Calculated properties

Calculations on a free-standing 0.47 nm diameter [111] nanowire of Co [Fm-3m] (10 atoms per repeat) with GGA-PBEsol (remark: not checked against measurements; partly reconstructed from the ideal cut) yield an excess energy over the bulk crystal (0 K) of 1.668 eV/atom and an excess energy per nominal surface area (0 K) of 3.02 J/m².

With RPBE on rescaled r2SCAN geometries, we obtain for a free-standing 1.08 nm diameter [100] nanowire of ScAl [Pm-3m] (16 atoms per repeat, as Al8Sc8) (remark: not checked against measurements) an excess energy over the bulk crystal (0 K) of 0.602 eV/atom and an excess energy per nominal surface area (0 K) of 1.32 J/m².

With r²SCAN, we obtain for a free-standing (10-10) nanofilm (thickness 1.61 nm) of tantalum disilicide [P6222] (23 atomic layers, both faces Si-terminated and cut 0.66 Å above the next Si layer) (remark: not checked against measurements) an excess energy over the bulk crystal (0 K, surplus atoms referred to diamond Si) of 0.231 eV/atom and an excess energy per nominal surface area (0 K, surplus atoms referred to diamond Si) of 2.06 J/m².

Calculations on a free-standing 0.77 nm diameter [110] nanowire of Ru2Al3 [I4/mmm] (15 atoms per repeat, as Al9Ru6) with RPBE on rescaled r2SCAN geometries (remark: not checked against measurements) yield an excess energy over the bulk crystal (0 K) of 0.865 eV/atom and an excess energy per nominal surface area (0 K) of 1.93 J/m².

With RPBE on rescaled r2SCAN geometries, we obtain for a free-standing (10-11) nanofilm (thickness 0.67 nm) of titanium [P63/mmc] (6 atomic layers, both faces Ti-terminated and cut 0.37 Å above the next layer) (remark: not checked against measurements) an excess energy over the bulk crystal (0 K) of 0.590 eV/atom and an excess energy per nominal surface area (0 K) of 1.79 J/m².

Calculations on a free-standing 0.93 nm diameter [110] nanowire of TiAl [P4/mmm] (indices of the four-atom cell, 12 atoms per repeat, as Al6Ti6) with r²SCAN (remark: not checked against measurements; magnetic here, unlike the bulk, perhaps spuriously) yield an excess energy over the bulk crystal (0 K) of 0.899 eV/atom and an excess energy per nominal surface area (0 K) of 2.09 J/m².

Calculations on a free-standing 0.97 nm diameter [100] nanowire of Mo3Al [Pm-3n] (24 atoms per repeat, as Al6Mo18) with r²SCAN (remark: not checked against measurements; magnetic here, unlike the bulk, perhaps spuriously) yield an excess energy over the bulk crystal (0 K) of 1.242 eV/atom and an excess energy per nominal surface area (0 K) of 3.17 J/m².

Calculations on a free-standing 0.8 nm thick (010) film of Ru2Si [Pnma] (4 atomic layers) with r²SCAN (remark: not checked against measurements) yield an excess energy over the bulk crystal (0 K) of 0.479 eV/atom and an excess energy per nominal surface area (0 K) of 2.36 J/m².

With PBEsol on rescaled r2SCAN geometries, we obtain for an unsupported nanowire of diameter 0.82 nm with its axis along [001], made of hafnium disilicide [Cmcm] (12 atoms per repeat, as Hf4Si8) (remark: not checked against measurements) an excess energy over the bulk crystal (0 K) of 1.087 eV/atom and an excess energy per nominal surface area (0 K) of 2.25 J/m².

With PBEsol on rescaled r2SCAN geometries, we obtain for a free-standing 0.75 nm diameter [100] nanowire of Os2Al3 [I4/mmm] (10 atoms per repeat, as Al6Os4) (remark: not checked against measurements) an excess energy over the bulk crystal (0 K) of 1.184 eV/atom and an excess energy per nominal surface area (0 K) of 2.60 J/m².

With RPBE on rescaled r2SCAN geometries, we obtain for an unsupported nanowire of diameter 0.87 nm with its axis along [111], made of osmium monosilicide [Pm-3m] (24 atoms per repeat, as Os12Si12) (remark: not checked against measurements) an excess energy over the bulk crystal (0 K) of 0.748 eV/atom and an excess energy per nominal surface area (0 K) of 2.02 J/m².

With r²SCAN, we obtain for an unsupported nanowire of diameter 2 nm with its axis along [110], made of tungsten disilicide [I4/mmm] (106 atoms per repeat, as W36Si70) (remark: not checked against measurements) an excess energy over the bulk crystal (0 K, surplus atoms referred to W metal) of 0.442 eV/atom and an excess energy per nominal surface area (0 K, surplus atoms referred to W metal) of 2.63 J/m².

Calculations on a free-standing 1.51 nm diameter [001] nanowire of TiSi2 [Cmcm] (45 atoms per repeat, as Ti15Si30) with r²SCAN (remark: not checked against measurements; magnetic here, unlike the bulk, perhaps spuriously) yield an excess energy over the bulk crystal (0 K) of 0.446 eV/atom and an excess energy per nominal surface area (0 K) of 1.90 J/m².

Calculations on a free-standing 0.74 nm diameter [001] nanowire of Cu3Al [Pmmn] (with the a axis shorter than b, 16 atoms per repeat, as Al4Cu12) with r²SCAN (remark: not checked against measurements) yield an excess energy over the bulk crystal (0 K) of 0.782 eV/atom and an excess energy per nominal surface area (0 K) of 1.93 J/m².

With r²SCAN, we obtain for a free-standing (110) nanofilm (thickness 0.64 nm) of triniobium aluminide [Pm-3n] (7 atomic layers, both faces Nb-terminated and cut 0.92 Å above the next Al layer) (remark: not checked against measurements) an excess energy over the bulk crystal (0 K, surplus atoms referred to Al metal) of 0.699 eV/atom and an excess energy per nominal surface area (0 K, surplus atoms referred to Al metal) of 2.05 J/m².

With RPBE on rescaled r2SCAN geometries, we obtain for a free-standing (110) nanofilm (thickness 0.42 nm) of zirconium trialuminide [I4/mmm] (D023 structure, 3 atomic layers, both faces Al-terminated) (remark: not checked against measurements; partly reconstructed from the ideal cut) an excess energy over the bulk crystal (0 K, surplus atoms referred to Al metal) of 0.601 eV/atom and an excess energy per nominal surface area (0 K, surplus atoms referred to Al metal) of 1.16 J/m².

Calculations on an unsupported nanowire of diameter 1.35 nm with its axis along [110], made of cobalt monosilicide [P213] (84 atoms per repeat, as Co42Si42) with r²SCAN (remark: not checked against measurements; magnetic here, unlike the bulk, perhaps spuriously) yield an excess energy over the bulk crystal (0 K) of 0.478 eV/atom and an excess energy per nominal surface area (0 K) of 2.45 J/m².

Calculations on an unsupported nanowire of diameter 1.05 nm with its axis along [100], made of Al3Hf [I4/mmm] (D022 structure, 20 atoms per repeat, as Al15Hf5) with RPBE on rescaled r2SCAN geometries (remark: not checked against measurements; partly reconstructed from the ideal cut) yield an excess energy over the bulk crystal (0 K) of 0.683 eV/atom and an excess energy per nominal surface area (0 K) of 1.65 J/m².

With r²SCAN, we obtain for a free-standing 0.96 nm diameter [110] nanowire of RuSi [Pm-3m] (24 atoms per repeat, as Ru12Si12) (remark: not checked against measurements) an excess energy over the bulk crystal (0 K) of 0.728 eV/atom and an excess energy per nominal surface area (0 K) of 2.25 J/m².

With r²SCAN, we obtain for a free-standing (100) nanofilm (thickness 0.21 nm) of ditungsten nitride [I41/amd] (1 atomic layer) (remark: not checked against measurements; magnetic here, unlike the bulk, perhaps spuriously) an excess energy over the bulk crystal (0 K) of 1.827 eV/atom and an excess energy per nominal surface area (0 K) of 2.60 J/m².

Calculations on a free-standing 1.58 nm diameter [110] nanowire of TiN [Fm-3m] (62 atoms per repeat, as Ti31N31) with PBEsol on rescaled r2SCAN geometries (remark: not checked against measurements) yield an excess energy over the bulk crystal (0 K) of 0.426 eV/atom and an excess energy per nominal surface area (0 K) of 2.88 J/m².

With RPBE on rescaled r2SCAN geometries, we obtain for a free-standing (11-20) nanofilm (thickness 0.85 nm) of Al3Ir [P63/mmc] (4 atomic layers) (remark: not checked against measurements) an excess energy over the bulk crystal (0 K) of 0.261 eV/atom and an excess energy per nominal surface area (0 K) of 1.14 J/m².

With RPBE on rescaled r2SCAN geometries, we obtain for a free-standing (101) nanofilm (thickness 0.39 nm) of ditantalum silicide [I4/mcm] (6 atomic layers, both faces Ta-terminated and cut 0.34 Å above the next Si layer) (remark: not checked against measurements) an excess energy over the bulk crystal (0 K) of 1.182 eV/atom and an excess energy per nominal surface area (0 K) of 2.27 J/m².

With PBEsol on rescaled r2SCAN geometries, we obtain for an unsupported nanowire of diameter 1.3 nm with its axis along [111], made of rhodium silicide [P213] (84 atoms per repeat, as Rh42Si42) (remark: not checked against measurements; partly reconstructed from the ideal cut) an excess energy over the bulk crystal (0 K) of 0.550 eV/atom and an excess energy per nominal surface area (0 K) of 2.24 J/m².